Calculated properties

| compound | symmetry | case | method | remark | result |
|---|---|---|---|---|---|
| Ba,Ta-codoped polar orthorhombic HfO$_{2}$ (Pca2₁) with 3.12% Ba and 6.25% Ta on the cation sites | - | stress-free, one quasi-random Hf29Ta2BaO64 cell, single domain, axis 1 the long one and 3 along the polarization as counted from fluorite | DFT (LDA) | not checked against measurements | piezoelectric charge coefficient (d33) -2.9 pm/V; piezoelectric charge coefficient (d31) -2.1 pm/V; piezoelectric charge coefficient (d32) -1.7 pm/V; piezoelectric charge coefficient (d15) -1.5 pm/V; piezoelectric charge coefficient (d24) 8.6 pm/V; clamped-film piezoelectric coefficient d33,f along c -4.29 pm/V |
| amorphous indium gallium zinc oxide with an atomic ratio of In:Ga:Zn = 10:1:1 | - | O atom (bonded to 4 In; 3.97 Å from the defect) at interstitial H (charge +1; as a hydroxyl; nearest metals In at 2.8 Å, In at 2.9 Å, In at 2.9 Å, In at 3.0 Å and In at 3.0 Å) | LAK on r2SCAN geometries | such values missed their lab check; a learned potential made the glass; includes a lasting rearrangement of the glass; the sign means little, as η is near 1 | ¹⁷O quadrupolar coupling constant C_Q 1.68 MHz |
| a shorted capacitor of polar (Pca21) HfO2 (111) between Ru(0001) electrodes | - | 6 cation planes thick, hcp Ru strained to fit the film, abrupt single-domain model, polarization counted from cubic fluorite, with 1/2 O removed and 1/2 N added for each outermost cation at its top interface, polarized away from the top interface | PBEsol with a finer k-mesh on r2SCAN+rVV10 geometries | not checked against measurements; includes any change in the interface's reconstruction | energy change from the stoichiometric interface (relative to O2 and N2 at 0 K, uncorrected) 2.04 eV per O replaced |
| amorphous indium gallium zinc oxide with an atomic ratio of In:Ga:Zn = 1:1:4 | - | O atom (bonded to 2 In and 1 Ga; 3.15 Å from the defect) at an O vacancy holding one H (charge +1; as H on metal; the missing O was bonded to 1 In and 3 Zn; nearest metals Zn at 1.8 Å, Zn at 1.8 Å, Zn at 2.0 Å, In at 2.4 Å and Ga at 3.6 Å) | HSE06 on r2SCAN geometries | such values missed their lab check; a learned potential made the glass | ¹⁷O quadrupolar coupling constant C_Q 4.38 MHz |
| single Sr atom on bicrystalline freestanding monolayer h-BN, 21.8° tilt boundary, 5-7 ring structure with N-N bonds | - | where it lands from below | r2SCAN+rVV10 | this method missed its lab check | z (mid-plane of the sheet = 0) -2.20 Å |
| Co | No. 194 | under a constant hydrostatic pressure of 4 GPa, in shear on (0001) along [1-100], other stresses relaxed, stress and strain counted from the hydrostatic state | DFT (PBEsol) | - | minimum eigenvalue of the acoustic tensor at 8.8% shear strain 33.6 GPa |
| Ge on Cu's site in amorphous Cu50Ta50 | - | mean over sites | RPBE on r2SCAN geometries | not checked against measurements; a learned potential made the glass; only 1 site gave a value; sites were chosen for an easy hop of the host's atom | vacancy binding energy, E$_{b}$, with a neighbouring Cu vacancy (positive if attractive) 0.12 eV; activation barrier for a jump into an adjacent vacant Cu site 1.35 eV |
| one adsorbed Ni atom on a (111)-oriented Rh substrate compressed by 3% along both in-plane directions | - | - | DFT (PBEsol) | not checked against measurements; functionals disagree on its spin | E$_{d}$ (hopping, easiest direction) 0.152 eV |
| reactant complex of the gas-phase ligand exchange SiH(N(CH3)2)3 + Zn(C2H5)2 → SiH(CH2CH3)(N(CH3)2)2 + Zn(N(CH3)2)(C2H5) | - | singlet | ωB97X-D3(BJ) | - | r(Si–N) of the scissile bond 1.74 Å; Mayer bond order of the Si–N bond broken in the reaction 1.01; r(Zn–C) of the scissile bond 1.99 Å; Mayer bond order of the Zn–C bond broken in the reaction 0.97; Si-C bond distance (bond that forms during the reaction) 3.65 Å; Si-C Mayer bond order (bond formed by the reaction) 0.03 |
| amorphous In-Ga oxide (In:Ga = 1:1) | - | Ga atom (bonded to 5 O at 1.88 to 1.98 Å), defect-free, quenched sample 7 | DFT (r2SCAN) | such values missed their lab check; a learned potential made the glass | nuclear quadrupole coupling constant C_Q of ⁷¹Ga 8.3 MHz; asymmetry parameter η of the electric field gradient tensor 0.83 |
| reaction Ru(CH3)Cp(CO)2* → RuCp(CO)2* + CH3* on Ru(0001) precovered with 10.1 H per nm² | - | 1.59 nm² cell | r2SCAN+rVV10//rev-vdW-DF2 | the same calculation in rev-vdW-DF2 missed its lab check on clean surfaces' barriers; the search may have missed a lower arrangement of the layer | forward barrier E$_{a}$,fwd, referenced to the adsorbed reactant 0.54 eV; transition-state energy relative to the gas-phase reactant -2.43 eV; E$_{TS}$(covered) − E$_{TS}$(clean), both relative to the gas phase 0.48 eV |
| Sn-substituted rutile GeO$_{2}$ (P42/mnm) ([Sn] = 1.5×10²¹ cm⁻³, 4.17% of Ge sites) | - | periodic array of neutral dopants, at the undoped r2SCAN lattice, no spin-orbit coupling | HSE06 on r2SCAN geometries | not checked against measurements | change in VBM energy due to doping, with the host atom cores as reference -0.016 eV; VBM spectral weight 99 %; proportion of the VBM wavefunction residing on Sn 0.0 %; doping-induced conduction band edge shift (aligned at the host cores) 0.081 eV; CBM spectral weight 99 %; Sn character at the bottom of the conduction band 2.2 % |